DFT results

Within DFT-r2SCAN, KTiO3 (space group C2/m) (on the lattice of KHfO3) (remark: without LO-TO splitting) is found to have an ω_max(Γ) of 831 cm^-1.